Ba4SbNbS8 in C2/m, no. 12, +2.4% uniaxial deformation along [010] | r2SCAN | tension-positive uniaxial stress 2.128 GPa
cobalt(II) chloride, isolated sheet, uniaxial strain of +2% in the sheet plane, transverse to the shortest primitive vector, no Poisson relaxation | r2SCAN | total magnetic moment per atom 1.00 μB/atom
W7Mo in P-4m2, -3% uniaxial strain along [110] | TPSS | electronic DOS in a window of about ±0.2 eV centered on the Fermi energy 0.344 states/eV per atom
fluorite cadmium fluoride in Fm-3m, no. 225, +2.4% biaxial strain parallel to (111) | PBE | lowest ω_opt(Γ) (< 0 if imaginary) 171.3 cm⁻¹ | mean clamped-ion dielectric constant 2.820 | zero-frequency electronic refractive index (directional average) 1.679 | extraordinary minus ordinary refractive index 0.009 [experiment: unstrained CdF2 (fluorite, Fm-3m): electronic permittivity = 2.4 (80 K), refractive index = 1.576 (single crystal, at 589 nm)]
cadmium manganese selenide CdMnSe2 in Pm, no. 6 | AM05 | largest on-site spin moment 4.132 μB
AlInAsN in Pmm2, no. 25, -0.75% biaxial strain parallel to (001) | PBE (remark: doubtful: the k-mesh, or the interpolation on it, may be too coarse) | electronic DOS in a window of about ±0.2 eV centered on the Fermi energy 0.271 states/eV per atom
aluminum zirconium carbide Al4ZrC4 in P-3m1, no. 164, +3% [11-20]/[0001] shear strain | PET-OMat-S (machine-learned potential) | strain energy 4.025 meV/atom | shear stress component 3.582 GPa
spinel tin nitride, under 6 GPa | PBE | m_e* 0.10 m₀
AsInP2 in Cm, no. 8 | PBEsol | mean atomic volume 21.0 Å³/atom
Bi3SbTe6 in R3m, no. 160 | HSEsol | calculated E_g^dir 0.386 eV
titanium niobium aluminum carbide TiNbAlC in P-3m1, no. 164, P-3m1 ordering, 17% unlike pairs | r2SCAN | mean atomic volume 14.2 Å³/atom
titanium platinum palladium silicide Ti2PtPdSi4 in Pm, no. 6, -3.6% biaxial strain parallel to (100) | PBE | electronic DOS in a window of about ±0.2 eV centered on the Fermi energy 0.496 states/eV per atom | strain energy 17.74 meV/atom | avg. in-plane stress (+ = tension) -4.383 GPa